Computed values

## monoclinic PbC2Si5 (space group Cm)
r²SCAN results
mean distance between the carbon site and the 4 closest atoms: 1.970 angstrom